Relaxed structures from a DFT study of Mn on Si's site at the perfect 60° dislocation in Si (Fd-3m)

They can include metastable forms and reference structures, such as a clean host or a free molecule. Learned potentials proposed many of the starting structures, and made any amorphous part.

The defect in the dipole's cell (MnSi575, net moment 3 μB), relaxed in r2SCAN:
576
Lattice="18.2425 -18.9558 -1.0481 21.6862 18.9558 0.6063 0 0 15.3992" pbc="T T T"
Si 17.629 -2.762 -0.058
Si 23.816 -0.42 -0.148
Si 25.947 0.429 -0.132
Si 19.811 -16.199 -0.002
Si 15.427 -15.434 0.034
Si 22.099 -15.4 0.016
Si 15.479 -3.6 0.006
Si 22.105 -3.568 -0.026
Si 24.313 -2.751 0.001
Si 15.616 -13.085 0.116
Si 22.268 -13.032 0.066
Si 17.826 -12.254 0.077
Si 24.544 -12.269 0.11
Si 17.88 -9.895 0.098
Si 24.592 -9.873 0.109
Si 20.093 -9.089 0.078
Si 13.496 -6.838 0.138
Si 20.044 -6.726 0.05
Si 26.845 -6.645 0.13
Si 15.638 -5.954 0.083
Si 22.256 -5.931 0.053
Si 11.298 -3.183 0.139
Si 13.53 -9.157 0.165
Si 26.849 -9.072 0.171
Si 29.097 -5.752 0.196
Si 29.102 -3.294 0.157
Si 11.33 -9.892 0.329
Si 10.894 -0.934 0.329
Si 31.539 -2.626 0.355
Si 9.126 -6.152 0.47
Si 38.788 -0.424 0.504
Si 32.227 -0.318 0.454
Si 34.495 0.399 0.516
Si 6.913 -6.8 0.588
Si 9.143 -3.865 0.58
Si 4.991 -2.745 0.749
Si 34.874 2.744 0.675
Si 30.751 3.818 0.867
Si 33.005 6.757 0.864
Si 5.434 -0.409 0.964
Si 7.709 0.311 1.036
Si 1.139 0.414 0.965
Si 30.79 6.107 0.976
Si 8.399 2.62 1.133
Si 28.598 9.847 1.116
Si 10.845 3.29 1.345
Si 10.842 5.744 1.299
Si 26.467 6.74 1.265
Si 13.088 9.061 1.32
Si 26.413 9.077 1.267
Si 24.303 13.068 1.339
Si 29.053 0.853 1.387
Si 28.615 3.11 1.375
Si 17.68 5.911 1.438
Si 24.302 5.926 1.397
Si 13.096 6.634 1.365
Si 19.891 6.708 1.435
Si 19.839 9.072 1.401
Si 15.344 9.862 1.377
Si 22.05 9.877 1.373
Si 22.097 12.236 1.391
Si 15.391 12.257 1.373
Si 17.665 13.021 1.411
Si 24.458 15.42 1.412
Si 15.629 2.725 1.502
Si 17.839 3.546 1.523
Si 24.452 3.578 1.514
Si 17.83 15.39 1.458
Si 20.116 16.188 1.47
Si 22.307 2.741 1.561
Si 13.979 -0.458 1.676
Si 20.535 -0.417 1.743
Si 16.118 0.387 1.67
Si 27.145 -0.325 1.835
Si 22.709 0.4 1.761
Si 16.488 -16.234 1.94
Si 18.733 -15.4 1.928
Si 18.756 -3.57 1.884
Si 14.378 -2.809 1.925
Si 20.94 -2.765 1.877
Si 18.917 -13.04 1.991
Si 21.158 -12.24 1.991
Si 21.212 -9.873 2.003
Si 16.79 -9.099 2.03
Si 23.451 -9.085 2.024
Si 16.735 -6.746 2.009
Si 23.415 -6.707 1.991
Si 18.92 -5.931 1.968
Si 25.649 -5.893 2.033
Si 12.366 -3.908 2.043
Si 25.537 -3.512 1.96
Si 27.777 -2.629 2.025
Si 14.569 -12.263 2.055
Si 14.606 -9.926 2.086
Si 27.973 -9.92 2.115
Si 30.23 -6.618 2.143
Si 12.434 -6.191 2.116
Si 32.521 -5.879 2.247
Si 10.233 -9.165 2.292
Si 32.643 -3.493 2.283
Si 34.989 -2.759 2.345
Si 31.224 0.689 2.324
Si 10.229 -6.865 2.358
Si 35.501 -0.428 2.434
Si 37.766 0.38 2.449
Si 5.867 -5.969 2.535
Si 8.127 -2.954 2.54
Si 5.94 -3.641 2.638
Si 31.751 2.939 2.729
Si 33.95 3.615 2.652
Si 10.848 -0.897 2.775
Si 34.05 5.944 2.758
Si 2.184 -0.394 2.89
Si 4.474 0.408 2.931
Si 8.569 -0.671 2.955
Si 4.945 2.745 2.989
Si 29.71 6.825 2.952
Si 29.695 9.128 3.019
Si 7.295 3.467 3.058
Si 7.417 5.858 3.093
Si 27.543 6.051 3.22
Si 9.707 6.599 3.2
Si 11.963 9.903 3.226
Si 25.321 9.909 3.188
Si 25.351 12.243 3.236
Si 12.156 2.625 3.327
Si 14.29 5.877 3.312
Si 23.196 6.727 3.317
Si 16.484 9.071 3.312
Si 23.141 9.08 3.29
Si 18.723 9.859 3.326
Si 18.774 12.228 3.333
Si 21.014 13.029 3.327
Si 14.407 3.494 3.394
Si 27.626 3.734 3.372
Si 21.012 5.915 3.365
Si 16.525 6.69 3.351
Si 21.189 15.39 3.384
Si 23.431 16.224 3.362
Si 12.693 0.305 3.505
Si 18.994 2.747 3.476
Si 25.548 2.794 3.458
Si 21.174 3.557 3.463
Si 17.223 -0.424 3.64
Si 19.385 0.4 3.639
Si 23.902 -0.397 3.717
Si 26.059 0.48 3.742
Si 19.801 -16.196 3.848
Si 22.106 -3.558 3.825
Si 17.636 -2.767 3.8
Si 15.463 -15.433 3.888
Si 22.089 -15.395 3.864
Si 22.263 -13.029 3.915
Si 17.834 -12.253 3.928
Si 17.884 -9.892 3.949
Si 20.097 -9.087 3.928
Si 20.047 -6.722 3.898
Si 15.64 -5.957 3.939
Si 22.26 -5.925 3.902
Si 15.49 -3.602 3.852
Si 11.224 -2.998 3.853
Si 24.32 -2.744 3.854
Si 15.625 -13.078 3.96
Si 24.539 -12.268 3.958
Si 24.588 -9.875 3.959
Si 13.542 -9.183 4.045
Si 26.846 -9.078 4.021
Si 13.512 -6.872 4.043
Si 26.838 -6.653 3.98
Si 29.09 -5.767 4.042
Si 29.082 -3.318 3.998
Si 11.336 -9.905 4.184
Si 31.512 -2.65 4.197
Si 32.098 -0.323 4.245
Si 9.138 -6.095 4.31
Si 34.425 0.403 4.336
Si 6.924 -6.753 4.433
Si 9.138 -3.797 4.406
Si 38.802 -0.429 4.362
Si 34.925 2.732 4.542
Si 5.016 -2.747 4.611
Si 30.804 3.785 4.734
Si 33.013 6.743 4.72
Si 1.129 0.417 4.812
Si 30.8 6.084 4.836
Si 5.532 -0.421 4.852
Si 7.878 0.29 4.971
Si 8.43 2.627 4.992
Si 28.599 9.895 4.966
Si 26.418 6.874 5.101
Si 26.391 9.181 5.109
Si 10.858 3.298 5.203
Si 10.848 5.749 5.154
Si 24.296 5.947 5.243
Si 13.1 6.636 5.216
Si 13.09 9.062 5.171
Si 15.347 9.859 5.229
Si 22.053 9.877 5.224
Si 22.1 12.238 5.242
Si 15.395 12.251 5.226
Si 24.31 13.062 5.186
Si 28.726 2.973 5.283
Si 17.68 5.909 5.291
Si 19.893 6.707 5.288
Si 19.84 9.072 5.253
Si 17.668 13.016 5.262
Si 17.836 15.382 5.31
Si 24.474 15.418 5.267
Si 20.118 16.185 5.32
Si 15.626 2.728 5.357
Si 22.298 2.755 5.406
Si 17.845 3.542 5.387
Si 24.439 3.593 5.363
Si 13.849 -0.499 5.502
Si 16.017 0.379 5.509
Si 20.546 -0.414 5.578
Si 22.705 0.412 5.583
Si 18.762 -3.571 5.739
Si 20.944 -2.761 5.73
Si 27.24 -0.325 5.714
Si 16.494 -16.233 5.805
Si 18.738 -15.403 5.789
Si 18.916 -13.042 5.847
Si 21.158 -12.241 5.845
Si 23.414 -6.706 5.842
Si 18.93 -5.929 5.82
Si 12.296 -3.735 5.808
Si 25.54 -3.509 5.81
Si 14.383 -2.808 5.765
Si 14.592 -12.274 5.911
Si 14.628 -9.948 5.946
Si 21.211 -9.873 5.856
Si 16.799 -9.095 5.882
Si 23.451 -9.086 5.876
Si 16.746 -6.74 5.86
Si 12.39 -6.06 5.933
Si 25.649 -5.892 5.884
Si 27.787 -2.642 5.875
Si 27.973 -9.917 5.966
Si 30.23 -6.616 5.994
Si 10.242 -9.14 6.131
Si 32.521 -5.877 6.094
Si 32.643 -3.489 6.128
Si 10.224 -6.838 6.197
Si 34.989 -2.76 6.189
Si 31.372 0.653 6.233
Si 35.471 -0.424 6.257
Si 37.753 0.383 6.287
Si 5.883 -5.949 6.394
Si 8.189 -2.947 6.415
Si 29.091 0.889 6.398
Si 5.984 -3.621 6.504
Si 34.009 3.625 6.513
Si 31.826 2.94 6.59
Si 34.072 5.952 6.614
Si 2.164 -0.396 6.724
Si 4.434 0.416 6.742
Si 4.94 2.748 6.83
Si 29.712 6.859 6.785
Si 8.771 -0.723 6.913
Si 7.293 3.479 6.898
Si 7.414 5.866 6.938
Si 29.703 9.158 6.857
Si 27.505 6.193 7.016
Si 9.706 6.604 7.049
Si 27.574 3.912 7.051
Si 23.145 9.088 7.145
Si 11.963 9.905 7.077
Si 25.319 9.94 7.059
Si 25.359 12.269 7.099
Si 12.155 2.595 7.185
Si 14.398 3.485 7.247
Si 14.286 5.871 7.164
Si 21.021 5.919 7.221
Si 16.522 6.688 7.202
Si 23.204 6.733 7.174
Si 16.483 9.068 7.163
Si 18.722 9.857 7.177
Si 18.773 12.226 7.186
Si 21.012 13.026 7.177
Si 21.183 15.387 7.234
Si 23.421 16.219 7.206
Si 19.027 2.754 7.339
Si 25.578 2.802 7.277
Si 21.22 3.562 7.339
Si 12.757 0.282 7.429
Si 17.23 -0.413 7.46
Si 23.829 -0.396 7.544
Si 19.409 0.405 7.478
Si 25.966 0.45 7.543
Si 17.633 -2.757 7.645
Si 19.811 -16.202 7.705
Si 22.099 -15.402 7.719
Si 15.483 -3.593 7.708
Si 22.11 -3.556 7.676
Si 24.319 -2.734 7.7
Si 15.464 -15.435 7.759
Si 15.626 -13.084 7.825
Si 22.267 -13.033 7.768
Si 17.833 -12.251 7.782
Si 24.543 -12.27 7.812
Si 17.884 -9.891 7.803
Si 24.591 -9.874 7.811
Si 20.097 -9.084 7.781
Si 13.503 -6.828 7.839
Si 20.048 -6.72 7.752
Si 26.843 -6.646 7.83
Si 15.644 -5.946 7.784
Si 22.26 -5.922 7.754
Si 11.302 -3.174 7.84
Si 13.542 -9.147 7.864
Si 26.848 -9.074 7.873
Si 29.096 -5.758 7.895
Si 29.099 -3.304 7.851
Si 11.343 -9.874 8.027
Si 31.539 -2.639 8.049
Si 10.894 -0.926 8.03
Si 9.132 -6.137 8.173
Si 38.788 -0.425 8.216
Si 32.222 -0.332 8.151
Si 34.495 0.393 8.215
Si 6.915 -6.771 8.289
Si 9.146 -3.852 8.281
Si 4.991 -2.746 8.45
Si 34.927 2.73 8.418
Si 30.821 3.851 8.537
Si 33.025 6.776 8.559
Si 5.433 -0.41 8.664
Si 7.708 0.31 8.735
Si 1.14 0.41 8.672
Si 30.81 6.139 8.67
Si 29.045 0.948 8.846
Si 8.397 2.62 8.831
Si 28.6 9.882 8.818
Si 28.651 3.208 8.931
Si 10.842 3.29 9.044
Si 10.841 5.744 8.999
Si 26.423 6.877 8.969
Si 13.088 9.06 9.021
Si 26.392 9.181 8.974
Si 24.305 13.066 9.045
Si 17.682 5.913 9.14
Si 24.31 5.947 9.101
Si 13.095 6.634 9.065
Si 19.894 6.711 9.138
Si 19.84 9.074 9.103
Si 15.345 9.861 9.079
Si 22.051 9.879 9.076
Si 22.098 12.238 9.093
Si 15.392 12.255 9.077
Si 17.667 13.02 9.114
Si 24.458 15.418 9.114
Si 15.631 2.728 9.204
Si 17.841 3.548 9.229
Si 24.562 3.602 9.241
Si 17.831 15.389 9.164
Si 20.117 16.187 9.173
Si 22.389 2.768 9.287
Si 13.979 -0.454 9.378
Si 16.118 0.391 9.373
Si 20.566 -0.399 9.45
Si 27.207 -0.275 9.484
Si 22.751 0.422 9.471
Si 18.742 -15.399 9.641
Si 18.766 -3.56 9.587
Si 14.381 -2.803 9.627
Si 20.952 -2.749 9.581
Si 16.5 -16.236 9.666
Si 18.921 -13.039 9.696
Si 21.162 -12.236 9.694
Si 21.218 -9.867 9.705
Si 16.79 -9.096 9.733
Si 23.456 -9.076 9.725
Si 16.739 -6.742 9.711
Si 23.424 -6.693 9.691
Si 18.924 -5.922 9.67
Si 25.658 -5.874 9.732
Si 12.37 -3.899 9.744
Si 25.555 -3.485 9.656
Si 27.796 -2.596 9.714
Si 14.564 -12.263 9.757
Si 14.604 -9.927 9.788
Si 27.973 -9.92 9.816
Si 30.23 -6.617 9.844
Si 12.443 -6.18 9.816
Si 32.519 -5.878 9.949
Si 10.249 -9.14 9.989
Si 32.638 -3.49 9.987
Si 34.984 -2.759 10.048
Si 31.163 0.721 9.957
Si 10.239 -6.845 10.059
Si 35.476 -0.424 10.149
Si 5.867 -5.963 10.243
Si 8.127 -2.951 10.243
Si 37.752 0.381 10.157
Si 5.94 -3.637 10.342
Si 31.713 2.948 10.435
Si 33.925 3.615 10.356
Si 10.847 -0.896 10.475
Si 34.042 5.94 10.458
Si 2.187 -0.398 10.596
Si 4.476 0.406 10.633
Si 29.739 6.887 10.641
Si 8.568 -0.669 10.656
Si 4.947 2.743 10.691
Si 29.714 9.176 10.716
Si 7.296 3.466 10.759
Si 7.417 5.857 10.793
Si 27.548 6.199 10.872
Si 9.707 6.599 10.9
Si 11.962 9.904 10.927
Si 25.316 9.925 10.924
Si 12.152 2.625 11.025
Si 27.852 3.94 10.955
Si 14.288 5.877 11.011
Si 23.199 6.729 11.025
Si 16.484 9.071 11.013
Si 23.141 9.083 10.994
Si 18.723 9.859 11.028
Si 18.775 12.227 11.036
Si 25.349 12.254 10.956
Si 21.015 13.028 11.029
Si 14.401 3.494 11.091
Si 21.015 5.917 11.069
Si 16.524 6.691 11.051
Si 21.19 15.389 11.087
Si 23.434 16.22 11.068
Si 12.691 0.306 11.205
Si 19.011 2.748 11.173
Si 25.756 2.881 11.213
Si 21.197 3.56 11.163
Si 17.228 -0.425 11.339
Si 19.393 0.401 11.339
Si 23.983 -0.345 11.424
Si 26.174 0.545 11.436
Si 22.133 -3.529 11.525
Si 17.634 -2.77 11.5
Si 19.811 -16.196 11.554
Si 15.434 -15.432 11.596
Si 22.096 -15.393 11.567
Si 22.267 -13.027 11.616
Si 17.831 -12.25 11.628
Si 17.887 -9.887 11.649
Si 20.101 -9.077 11.628
Si 20.058 -6.708 11.598
Si 15.63 -5.969 11.64
Si 22.274 -5.903 11.602
Si 15.486 -3.61 11.552
Si 11.222 -2.998 11.555
Si 24.356 -2.705 11.556
Si 15.618 -13.078 11.662
Si 24.542 -12.265 11.658
Si 24.592 -9.871 11.658
Si 13.513 -9.211 11.744
Si 26.848 -9.072 11.721
Si 13.499 -6.893 11.743
Si 26.841 -6.646 11.679
Si 29.09 -5.758 11.741
Si 29.089 -3.306 11.69
Si 11.3 -9.953 11.879
Si 31.5 -2.632 11.892
Si 32.001 -0.284 11.928
Si 9.138 -6.096 12.013
Si 34.361 0.417 12.035
Si 6.924 -6.755 12.138
Si 9.137 -3.798 12.108
Si 38.798 -0.43 12.063
Si 5.016 -2.748 12.316
Si 34.881 2.743 12.255
Si 30.444 3.647 12.323
Si 32.946 6.68 12.41
Si 1.127 0.418 12.513
Si 30.724 5.967 12.505
Si 5.535 -0.423 12.555
Si 7.88 0.289 12.674
Si 8.432 2.626 12.693
Si 28.603 9.893 12.672
Mn 28.32 2.475 12.752
Si 26.445 6.835 12.836
Si 26.405 9.152 12.829
Si 10.858 3.298 12.902
Si 10.848 5.749 12.853
Si 24.308 5.945 12.946
Si 13.099 6.637 12.916
Si 13.089 9.062 12.871
Si 15.345 9.861 12.929
Si 22.052 9.876 12.927
Si 22.1 12.237 12.945
Si 15.392 12.254 12.927
Si 24.311 13.061 12.904
Si 15.62 2.724 13.049
Si 17.678 5.907 12.99
Si 19.891 6.706 12.989
Si 19.839 9.071 12.954
Si 17.666 13.016 12.963
Si 17.832 15.382 13.011
Si 24.474 15.416 12.976
Si 20.115 16.184 13.02
Si 22.335 2.76 13.096
Si 17.838 3.54 13.074
Si 24.49 3.593 13.068
Si 13.846 -0.506 13.199
Si 16.013 0.375 13.204
Si 20.565 -0.41 13.271
Si 22.731 0.417 13.279
Si 18.766 -3.57 13.436
Si 20.95 -2.758 13.427
Si 16.487 -16.232 13.499
Si 18.734 -15.4 13.486
Si 18.917 -13.04 13.544
Si 21.16 -12.237 13.543
Si 23.425 -6.693 13.541
Si 18.929 -5.929 13.518
Si 12.29 -3.746 13.507
Si 25.564 -3.481 13.513
Si 14.377 -2.816 13.463
Si 27.304 -0.258 13.462
Si 14.571 -12.277 13.606
Si 14.618 -9.953 13.644
Si 21.216 -9.867 13.554
Si 16.792 -9.097 13.58
Si 23.457 -9.077 13.574
Si 16.745 -6.743 13.559
Si 12.38 -6.074 13.632
Si 25.662 -5.873 13.584
Si 27.82 -2.604 13.573
Si 27.974 -9.915 13.665
Si 30.229 -6.61 13.693
Si 10.226 -9.169 13.829
Si 32.517 -5.867 13.792
Si 32.636 -3.474 13.825
Si 10.216 -6.862 13.895
Si 34.983 -2.753 13.886
Si 35.446 -0.415 13.943
Si 37.737 0.385 13.98
Si 31.333 0.684 13.959
Si 5.883 -5.957 14.099
Si 8.188 -2.95 14.117
Si 5.984 -3.627 14.207
Si 31.641 2.986 14.219
Si 33.877 3.639 14.185
Si 34.045 5.951 14.307
Si 2.166 -0.394 14.422
Si 4.436 0.418 14.442
Si 29.096 0.914 14.424
Si 4.947 2.749 14.531
Si 29.698 6.8 14.47
Si 8.77 -0.726 14.614
Si 7.297 3.481 14.599
Si 7.416 5.867 14.638
Si 29.692 9.108 14.553
Si 27.543 5.987 14.696
Si 9.707 6.606 14.749
Si 27.661 3.651 14.754
Si 23.147 9.082 14.844
Si 11.963 9.909 14.776
Si 25.332 9.907 14.776
Si 25.366 12.245 14.808
Si 12.155 2.592 14.883
Si 14.398 3.483 14.943
Si 14.285 5.869 14.863
Si 21.02 5.915 14.918
Si 16.52 6.686 14.9
Si 23.204 6.729 14.873
Si 16.481 9.066 14.862
Si 18.719 9.856 14.876
Si 18.771 12.224 14.885
Si 21.01 13.025 14.877
Si 21.182 15.386 14.933
Si 23.419 16.224 14.908
Si 19.01 2.748 15.02
Si 25.557 2.774 15.01
Si 21.198 3.555 15.01
Si 12.755 0.277 15.127
Si 17.226 -0.419 15.152
Si 19.403 0.4 15.165
